Calculated properties

Calculations on the gas-phase reaction B(NMe2)2(OiPr) → B(NMe2)(OiPr) + NMe2 with PBE0-D3(BJ) yield a B-N distance to the leaving ligand in the reactant of 1.433 Å, a total Wiberg-Mayer bond order to the leaving ligand of 1.11, a relaxed force constant of the bond that breaks of 530 N/m, a Bader charge on the leaving ligand in the reactant of -0.75 e and an electronic dissociation energy to unrelaxed fragments of 473 kJ/mol.
Calculations on the gas-phase reaction BBr3(NCMe) → BBr3 + MeCN (NCMe: acetonitrile) with PBE0-D3(BJ) yield a B-N distance to the leaving ligand in the reactant of 1.543 Å, a total Wiberg-Mayer bond order to the leaving ligand of 0.78, a relaxed force constant of the bond that breaks of 232 N/m, a Bader charge on the leaving ligand in the reactant of -0.02 e and an electronic dissociation energy to unrelaxed fragments of 152 kJ/mol.
With PBE0-D3(BJ), we obtain for the gas-phase reaction BH3(py) → BH3 + pyridine (py: pyridine) a B-N distance to the leaving ligand in the reactant of 1.596 Å, a total Wiberg-Mayer bond order to the leaving ligand of 0.77, a relaxed force constant of the bond that breaks of 226 N/m, a Bader charge on the leaving ligand in the reactant of 0.02 e and an electronic dissociation energy to unrelaxed fragments of 230 kJ/mol.
Calculations on the gas-phase reaction BMe2(NHEt) → BMe2 + NHEt with PBE0-D3(BJ) yield a B-N distance to the leaving ligand in the reactant of 1.399 Å, a total Wiberg-Mayer bond order to the leaving ligand of 1.37, a relaxed force constant of the bond that breaks of 631 N/m, a Bader charge on the leaving ligand in the reactant of -0.72 e and an electronic dissociation energy to unrelaxed fragments of 566 kJ/mol.
Calculations on the gas-phase reaction BMe2(hmds) → BMe2 + hmds (hmds: bis(trimethylsilyl)amido) with PBE0-D3(BJ) yield a B-N distance to the leaving ligand in the reactant of 1.433 Å, a total Wiberg-Mayer bond order to the leaving ligand of 1.26, a relaxed force constant of the bond that breaks of 516 N/m, a Bader charge on the leaving ligand in the reactant of -0.73 e and an electronic dissociation energy to unrelaxed fragments of 569 kJ/mol.
With PBE0-D3(BJ), we obtain for the gas-phase reaction BBr3(py) → BBr3 + pyridine (py: pyridine) a B-N distance to the leaving ligand in the reactant of 1.601 Å, a total Wiberg-Mayer bond order to the leaving ligand of 0.75, a relaxed force constant of the bond that breaks of 227 N/m, a Bader charge on the leaving ligand in the reactant of 0.05 e and an electronic dissociation energy to unrelaxed fragments of 254 kJ/mol.